Within r2SCAN+rVV10, Cu2Li7N3 (space group R-3m) is found to have a shear modulus of 46 GPa and a Young's modulus of 113 GPa. Within r2SCAN, Ti4SnSb (space group I4mm) is found to have a formation energy of -0.4 eV per atom. Within Boltzmann equation in the hybrid HSE06, MnCd2Te3 (space group P3m1) (remark: without scattering by spins) is found to have a ratio of the lattice thermal conductivity in HSE06 at 300 K in the best direction to that in the worst of 1.16, a lattice thermal conductivity in HSE06 at 300 K in the worst direction of 5.40 W/(m K) and a mean lattice thermal conductivity at 300 K by the Boltzmann equation in HSE06 of 5.97 W/(m K). Within r2SCAN+rVV10, Sc4SiTe3 (space group P6_3/mmc) is found to have a shear modulus of 45 GPa and a Young's modulus of 111 GPa. Within r2SCAN+U, TiFe11O16 (space group Pnnm) is found to have a largest atomic moment of 3.86 μB, a magnetisation of 0.39 T and a lead of parallel spins over the best other order of -166 meV per magnetic atom. GaCuSr2 (space group Amm2) was studied in r2SCAN, where its root-mean-square Fermi velocity equals 4.57 10⁵ m/s, its plasma frequency along a equals 5.20 eV, its plasma frequency along b equals 2.52 eV and its plasma frequency along c equals 1.74 eV. Within r2SCAN, Ta2SrBa3O9 (space group P6_3/m) is found to have a density of 6.73 g/cm³, an energy above competing phases of -20 meV/atom and a cohesive energy of 6.54 eV/atom. Within r2SCAN, TiSn7O16 (space group Immm) is found to have a net magnetic moment of 0.0 μB per atom. Sc3CrC4 (space group Immm) was studied in r2SCAN+rVV10, where its volume equals 11 Å³ per atom. stannite InZn2CuS4 (space group I-42m) was studied in PBEsol, with HSE06's band energies, where its acoustic phonons' share of the electrons' resistance, to the nearest 5% equals 0.00 %, its momentum relaxation time of electrons equals 74 fs, its electron mobility from full matrix elements, along the best axis equals 680 cm²/(V s), its size of the Seebeck coefficient with 10¹⁸ electrons per cm³, by that model equals 240 μV/K, its electrons' density-of-states mass on HSE06's bands equals 0.19 mₑ and its electron mobility in the basal plane, where the crystal is tetragonal, trigonal or hexagonal equals 680 cm²/(V s). the InGeSe(0001) surface (space group R-3m) was studied in r2SCAN, where its surface energy equals 0.0 J/m². VCaO2 (space group R-3m) (bands: r2scan, kelvin: 600) was studied in r2SCAN+DMFT on the frontier bands at 600 K, paramagnetic, where its paramagnet's gap by DMFT on the frontier bands equals 3.8 eV and its paramagnet's lasting local moment along one axis by DMFT on the frontier bands equals 3 μB. Within r2SCAN, Al5CoMn (space group P4/mmm) (remark: the magnetic order is undecided) is found to have a net magnetic moment of 0.5 μB per atom. Within r2SCAN, Nb2BN (space group Cmcm) is found to have a volume of 11 Å³ per atom. hexagonal BeLiSb was studied in r2SCAN+rVV10, where its lattice thermal conductivity in its best direction at 300 K by the Boltzmann equation in r2SCAN equals 11.93 W/(m K). Within r2SCAN, Ti4O5 (space group P4/n) is found to have a volume of 10 Å³ per atom.